Computed values

- V2AlC (P63/mmc), Si on V's site: PBEsol on r²SCAN geometries (remark: not checked against measurements) E_sol(Si), μ_Si = E_bulk(Si), μ_V = E_bulk(V) 2.57 eV
- reaction of the HF2⁻ anion with Si(SiH3)2(OH)–GeH3 (model compound for SiGe) that cleaves the Si–Ge linkage in water, 3 extra explicit H2O, [etchant] = 1 M, associative pathway: ωB97M-V/SMD//B3LYP-D4 (remark: this method missed its lab check) G(reactant complex) − G(separated reactants) at 25 °C 20.9 kJ mol⁻¹, G(TS1) − ΣG(isolated reactants) at 25 °C (Si–F bond formation and 2 H transfers) 49.3 kJ mol⁻¹, ΔG of the first intermediate (adduct) vs. separated reactants at 25 °C 36.2 kJ mol⁻¹, G(INT2) − G(separated reactants) at 25 °C (bond broken, new group on the center) 42.3 kJ mol⁻¹, ΔG(separated reactants → product complex) at 25 °C -78.8 kJ mol⁻¹
- amorphous In-Ga-Zn oxide (In:Ga:Zn = 1:1:2), O atom (bonded to 1 In and 3 Zn; 3.79 Å from the defect) at an O vacancy (charge 0; the missing O was bonded to 1 In and 2 Zn; nearest metals In at 1.8 Å, Zn at 1.8 Å, Zn at 2.2 Å, Zn at 2.8 Å and In at 3.4 Å): r2SCAN (remark: such values missed their lab check; a learned potential made the glass) electric quadrupole coupling constant C_Q of the O-17 nucleus -2.92 MHz, quadrupolar asymmetry parameter ηQ 0.47
- amorphous indium gallium zinc oxide with an atomic ratio of In:Ga:Zn = 2:2:1, O atom (bonded to 3 Ga; 3.20 Å from the defect) at interstitial H (charge +1; as a hydroxyl; nearest metals Zn at 2.3 Å, Zn at 2.5 Å, In at 2.7 Å, Ga at 2.9 Å and Ga at 3.0 Å): HSE06 on r²SCAN geometries (remark: such values missed their lab check; a learned potential made the glass; includes a lasting rearrangement of the glass) electric quadrupole coupling constant C_Q of the O-17 nucleus 5.24 MHz
- gas-phase reaction AsH2(iPr) → AsH3 + propene: ωB97M(2)//PBE0-D3(BJ) (remark: not checked against measurements) heat of reaction at 298 K (ΔH, negative if exothermic) 91.6 kJ mol⁻¹
- amorphous indium gallium zinc oxide with an atomic ratio of In:Ga:Zn = 5:1:6, Zn atom (neighbours O at 1.92, 2.00, 2.01 and 2.02 Å; nearest metal Zn at 2.86 Å; 3.33 Å from the defect) at an O vacancy (charge +2; the missing O was bonded to 1 In, 1 Ga and 1 Zn; nearest metals Zn at 2.4 Å, Ga at 2.7 Å, In at 2.8 Å, Zn at 3.2 Å and Zn at 3.3 Å): HSE06 on r²SCAN geometries (remark: such values missed their lab check; a learned potential made the glass) ⁶⁷Zn NQCC (C_Q) 22.9 MHz, quadrupolar asymmetry parameter ηQ 0.30
- the aqueous equilibrium C6H6O2 ⇌ C6H5O2⁻ + H⁺, ligand, in any protonation state: catecholate: r²SCAN-D4/SMD//B3LYP-D4 with no outer waters and a literature proton hydration energy (remark: the same calculation in ωB97M-V/SMD missed its lab check; the method's mean absolute error on like measurements is 3.4 log units) pKa (25 °C) 11.8
- near-interface V_O, SiO2 on Si-strained Si0.75Ge0.25(001), interface 2, depth 0.7 Å into a-SiO2, 2 silicon neighbors: r2SCAN (remark: one site in one model; one charge is only metastable; the same calculation in HSE06 missed its lab check) Fermi level position above the Si0.75Ge0.25 VBM where the stable charge state changes between +2 and +1 -0.45 eV, Fermi level position above the Si0.75Ge0.25 VBM where the stable charge state changes between +2 and 0 -1.23 eV, Fermi level position above the Si0.75Ge0.25 VBM where the stable charge state changes between +1 and 0 -2.01 eV